When tetragonal In2Pd(010) in I4/mmm, tetragonal (9.1 Å thick) is calculated with WC (remark: doubtful), the density of states within about 0.2 eV of the Fermi level is 0.479 states/eV per atom.